Computed values

1. NiCo₂Ir (space group Pmm2): PET-OMat-S (machine-learned potential) formation energy 0.0 eV per atom
2. HgRbH₃ (space group Pm3̄m): DFT (PBEsol) formation energy 0.0 eV per atom
3. Co₂Ti (space group P6₃/mmc): PET-OMat-S (machine-learned potential) formation energy -0.3 eV per atom
4. Cd₂SSe (space group P4̄m2): DFT (PBEsol) formation energy -0.6 eV per atom